{"compound": "NiCo5Ru", "space_group": "R3m", "method": "DFT-PBEsol", "remark": "without LO-TO splitting", "highest zone-center phonon frequency [cm⁻¹]": 284}
{"compound": "NiPd2Co2", "space_group": "R3m", "method": "EAM (force field)", "remark": "without LO-TO splitting", "highest zone-center phonon frequency [cm⁻¹]": 289}
{"compound": "Sn2Sc2Mg", "space_group": "P4/mbm", "method": "DFT-PBEsol", "remark": "without LO-TO splitting", "highest zone-center phonon frequency [cm⁻¹]": 264}
{"compound": "Al2Pt2Ba", "space_group": "I4/mmm", "method": "SevenNet-l3i5 (machine-learned potential)", "remark": "without LO-TO splitting", "highest zone-center phonon frequency [cm⁻¹]": 271}